Computed values

ordered AlSb₀.₁₂₅As₀.₈₇₅ [F4̄3m], Clᵢ center, chemically ordered alloy | r2SCAN meta-GGA | distance from the Cl atom to its nearest neighbour, Al (charge +1): 2.20 Å | distance from the Cl atom to its nearest neighbour, Al (charge -1): 2.44 Å